First-principles data

1. amorphous InGaZnO4 quenched at 3 K/ps, O atom (bonded to 2 Ga and 1 Zn at 1.81 to 1.93 Å), melt-quench model no. 3, without defects: r2SCAN meta-GGA (remark: such values missed their lab check; a learned potential made the glass) quadrupole coupling C_Q of ¹⁷O 5.24 MHz, field-gradient asymmetry η 0.48